formula	symmetry	case	experimental value	functional	remark	result
Fe(110) slab	Fm-3m	3.6 Å film	Fe (phase not stated): mean surface energy = 1.95 J/m² (crystal-vapour)	PET-OMat-S (machine-learned potential)	-	specific surface energy 2.60 J/m²
Ga4AlN5 (gallium aluminum nitride)	I-4	(100) surface plane, 14.1 Å film	-	PBE	-	E_vac − E_VBM 5.59 eV
GaBP2(11-20) slab	R3m	5.2 Å film	-	LDA	-	theoretical electronic band gap 0.00 eV
VO2	-	(001) film, about 7 Å thick, with Nb for the outermost V	-	LDA	-	magnetic moment 0.20 μ_B/atom
Ti2Cu intermetallic	I4/mmm	(001) surface plane, 10.6 Å film	-	r²SCAN	-	mean nearest-neighbor separation 2.670 Å; distance between the top and bottom atomic planes of the slab 8.624 Å; min. internuclear distance 2.667 Å
SnGe3S4Se4	-	sheet	-	PBE	-	formation enthalpy -0.17 eV per atom
Mo3SSe4Te	Cm	sheet, 2 layers	-	PBE+D3(BJ)	-	theoretical electronic band gap 0.97 eV
Ba2Pb2Zr3NbO12	I4mm	-	-	PBE	doubtful: it includes the strain energy of another functional's geometry	alloy formation enthalpy from the P4/mmm parent compounds BaPbNb2O6 and BaPbZr2O6 17.18 meV/atom
Si4Ge3Sn	P1	Sb-on-Sn substitution, 1 in 4	-	PBE	-	energy of substitution 0.47 eV
RuMo3Si8 (ruthenium molybdenum silicide)	Cmmm	-	-	PBE	-	DOS within ~0.4 eV of E_F 0.338 states/eV per atom
β-GaSe	P63/mmc	-	GaSe (phase not stated): formation enthalpy = -161.2 kJ/mol	PBE+D3(BJ)	-	formation enthalpy -0.56 eV per atom
beta-quartz GeO2	P6222	-	GeO2 (phase not stated): formation enthalpy = -2 eV/atom (298 K)	SevenNet-0 (machine-learned potential)	-	formation enthalpy -1.61 eV per atom
L10 NiCu(101) slab	-	12.0 Å film	-	PBE	doubtful: it includes the strain energy of another functional's geometry	specific surface energy 1.87 J/m²
rhombohedral Al4C3	R-3m	neutral C vacancy (6-fold site), 49-atom cell, C-rich	-	SevenNet-0+D3(BJ) (machine-learned potential)	-	energy of formation 2.17 eV
SnSiGe2	P-4m2	-	-	r²SCAN	doubtful: the gap is so narrow that the bands may be crossed or inverted	theoretical electronic band gap 0.11 eV
Fe4B3 (iron boride)	C2/c	(001) surface plane, 7.5 Å film	-	PBE	-	electron work function 4.48 eV
GeSi2N4	Cc	neutral native N interstitial, 28-atom cell, from the pure elements	-	SCAN	doubtful: it includes the strain energy of another functional's geometry	energy of formation 4.02 eV
YSc2N3 (yttrium scandium nitride)	Immm	-	-	PBE	-	V/N 12.6 A^3/atom
Ge5SnN8	Pm	neutral N vacancy (site 4 of 8), 28-atom cell, from the pure elements	-	PBE	-	energy of formation 2.12 eV
Sr2Ag2AsPb(11-20) slab	P-6m2	4.7 Å film	-	MACE-MPA-0 (machine-learned potential)	-	specific surface energy 0.57 J/m²
Ti4Al2CN	P-3m1	-	-	PBEsol	-	DOS within ~0.4 eV of E_F 0.425 states/eV per atom
Ti2Pt2GeSi	R3m	-	-	AM05	-	hole conductivity effective mass (directional harmonic mean) 0.703 m0
Mg3ZnSO3	Amm2	-	-	BLYP+D3	doubtful: the cell and its end members may not have kept one structure	alloy formation enthalpy from the Cmmm parent compounds Mg3ZnO4 and Mg3ZnS4 218.6 meV/atom
CrNiTe2	P-3m1	(11-20) surface, 8.0 Å film	-	PBE	-	specific surface energy 0.45 J/m²